At the GLLB-SC level, orthorhombic GeSiO4 (C2221) shows a calculated smallest direct gap of 7.710 eV. At the r2SCAN meta-GGA level, hexagonal Co3U2Si (P63/mmc) shows a magnetic moment of 0.3 μB/atom. At the DFT (PBEsol) level, monoclinic Zn2SrRb2S4 (C2/m) shows an elastic Debye temperature of 238.1 K. According to r2SCAN meta-GGA, orthorhombic CeBaGe2 (Cmcm) (remark: doubtful) has a formation energy of -0.8 eV/atom. At the MACE-MPA-0 (machine-learned potential) level, FePt3Co12 (P4/mmm) shows a volume of 12 Å³/atom. At the r2SCAN meta-GGA level, Lu2CoGa8 (P4/mmm) shows a lattice constant a of 4.150 Å, a lattice constant c of 10.87 Å, a density of 8.573 g/cm³ and a mean distance to the nearest neighbour of 2.701 Å. Measurements on Lu2CoGa8 (P4/mmm) find a = 4.178, c = 10.87 Å (Ho2CoGa8 type). At the r2SCAN meta-GGA level, Y2Ga2Ge2N (I4/mmm) shows a volume of 19 Å³/atom. At the DFT (PBEsol) level, orthorhombic Ni4Co3Fe (Immm) (+0.8% biaxial strain in the (100) plane) shows a magnetic moment of 1.2 μB/atom.